Simulation summary

formula  system  functional  remark  electronic reaction energy ΔEr [eV]  Gibbs reaction energy at 200 °C, all gases at 1 bar each [eV]  Gibbs reaction energy at 300 °C, all gases at 1 bar each [eV]  Gibbs reaction energy at 400 °C, all gases at 1 bar each [eV]
reaction Co(acac)2(g) + Al(C2H5)3(g) → CoAl(s) + 6 C2H4(g) + 4 CO(g) + 5/2 H2(g)  acac: acetylacetonate  r2SCAN+rVV10//rev-vdW-DF2  this method missed its lab check, putting depositions too far uphill  9.65  1.25  -0.26  -1.77